Simulation summary

[HSE06] CaPt2Au4 [I4/mmm], +2.4% uniaxial strain along [110], other dimensions held: D(E) averaged from about 0.2 eV below to about 0.2 eV above EF = 0.311 states/eV per atom, strain energy = 6.753 meV/atom, applied uniaxial stress (σ > 0 for tension) = 4.571 GPa
[WC] Pb3CdSSe3 [P4mm], biaxially strained by -1% in the (001) plane: volume = 26 A^3/atom